Calculated properties

crystal & system & functional & remark & result \\
\hline
bare TiN(100) & Mo(CO)6 adsorbed on a full inhibitor layer of iodoethane (bound by EtI → C2H5* + I*; 1.7 per nm²), 1.78 nm² cell & optB88-vdW//r2SCAN+rVV10 & not checked against measurements; its electronic state is in doubt & molecular adsorption energy (negative if bound) -1.34 eV \\
W(110) surface covered by half a monolayer of oxygen on triply coordinated sites in a (2×1) pattern & reaction [C2H6N]* + HfCl4 → Cl* + [C2H6N]HfCl3* at a full inhibitor layer of (dimethylamino)trimethylsilane (bound by SiMe3(NMe2) → SiC3H9* + C2H6N*; 1.2 per nm²), 1.70 nm² supercell, gas pressure 10 Pa & transition-state theory on r2SCAN+rVV10 & not checked against measurements; a higher saddle may lie on the way; an unconfirmed saddle; other bonds change too; with estimated vibrations & Arrhenius activation energy of the reaction from the adsorbed state (250 °C) 1.24 eV; log10 of the prefactor of the reaction from the adsorbed state in s⁻¹ (250 °C) 13.1; log10 of the rate constant of the reaction from the adsorbed state in s⁻¹ (250 °C) 1.2; log10 of the reverse rate constant in s⁻¹ (250 °C) -0.4; log10 of the forward rate per site in s⁻¹, ignoring the reverse reaction (250 °C) 1.2 \\
a-HfO$_2$ (6.7 OH/nm²) & dimethylbis(methylcyclopentadienyl)hafnium adsorbed on a full inhibitor layer of acetylacetone (enol) (bound by Hacac + OH* → C5H7O2* + H2O; 3.3 per nm²), lateral cell area: 1.19 nm² & transition-state theory on rev-vdW-DF2//r2SCAN+rVV10 & not checked against measurements; one patch of a glass that a learned potential made; with estimated vibrations & log10 of the rate constant of molecular desorption in s⁻¹ (150 °C) 12.1 \\
OCH$_3$-terminated α-cristobalite SiO$_2$(101) (4.9 OCH$_3$/nm²) & MoOCl4 adsorbed, lateral cell area: 1.63 nm² & rev-vdW-DF2//r2SCAN+rVV10 & not checked against measurements & molecular adsorption energy (negative if bound) -0.50 eV \\
bare Ru(0001) & reaction [C4H8S]H* + RuO4 → [C4H8S]ORuO2(OH)* at a full inhibitor layer of butanethiol (bound by BuSH → C4H9S* + ½ H2; 5.7 per nm²), 1.57 nm² cell, gas at 10 Pa & transition-state theory on r2SCAN+rVV10 & not checked against measurements; each molecule is taken to wait as the bound ion; the adsorbed precursor is ionized, so this holds only at about one per cell; with estimated vibrations & log10 of the net rate per site in s⁻¹, ignoring competing reactions (250 °C) -2.3; log10 of the net rate per site in s⁻¹, ignoring competing reactions (350 °C) -1.8 \\